{"formula": "beta-Mg2P2O7", "sg": "C2/m", "xc": "r²SCAN", "minimum optical phonon frequency ω_min at the Γ point (imaginary modes negative) [cm⁻¹]": 68.42}
{"formula": "ordered Ba2Zn0.5Cd0.5", "sg": "Cmmm, orthorhombic", "xc": "r2SCAN+SOC", "mean density of states in a window of roughly ±0.2 eV centred on EF [states/eV per atom]": 1.024}
{"formula": "Sc3C2", "sg": "P-3m1", "case": "at 5 GPa", "xc": "HSE06", "remark": "without LO-TO splitting", "highest optical phonon frequency at Γ [cm⁻¹]": 648}
{"formula": "Al3B2As5", "sg": "I-4m2", "xc": "PET-MAD-S 1.6 (machine-learned potential)", "Tr(κL)/3 at room temperature [W/(m·K)]": 52.69, "κL (⊥ c, 300 K) [W/(m·K)]": 61.68, "mean κ_lat of the monoisotopic crystal at room temperature [W/(m·K)]": 53.63}
{"formula": "Y2In2GaN5 (yttrium indium gallium nitride)", "sg": "R-3m, rhombohedral", "xc": "AM05", "atomic volume [Å3/atom]": 13}
{"formula": "MgScNO", "sg": "Pmma", "xc": "MACE-MPA-0 (machine-learned potential)", "bulk modulus K [GPa]": 126}
{"formula": "intermetallic V3Pd2", "sg": "I4/mmm, tetragonal", "xc": "vdW-DF3-opt1", "mean density of states in a window of roughly ±0.2 eV centred on EF [states/eV per atom]": 0.880}
{"formula": "Zn6S5O", "sg": "Pm, monoclinic", "xc": "r²SCAN", "direction-averaged hole mass mh (harmonic mean) [mₑ]": 0.491, "frequency of the highest optical mode at Γ in the computed cell [cm⁻¹]": 456.2, "alloy formation enthalpy from the R3m parent compounds ZnO and ZnS [meV per atom]": 62.37}
{"formula": "intermetallic TaCu2", "sg": "P6_3/mmc, hexagonal", "xc": "PET-OMat-S (machine-learned potential)", "GH [GPa]": 26.22, "Young's modulus (Voigt–Reuss–Hill average) [GPa]": 74.85, "elastic stiffness constant C11 [GPa]": 219.4, "elastic stiffness constant C12 [GPa]": 207.1, "elastic stiffness constant C13 [GPa]": 91.16, "elastic stiffness constant C33 [GPa]": 328.1}
{"formula": "CdGeBi2", "sg": "I-42d, tetragonal", "case": "in the CdPbBi2 lattice", "xc": "r²SCAN", "minimum optical phonon frequency ω_min at the Γ point (imaginary modes negative) [cm⁻¹]": 28.03}
{"formula": "Al3P2Sb", "sg": "I-4m2, tetragonal", "case": "(001) in-plane biaxial strain of -2%", "xc": "PBEsol", "elastic strain energy [meV per atom]": 6.514, "average of the two in-plane principal stresses (tension taken as positive) [GPa]": -2.307}
{"formula": "chalcopyrite zinc tin nitride", "sg": "I-42d, tetragonal", "xc": "PET-OMat-S (machine-learned potential)", "atomic volume [Å3/atom]": 14}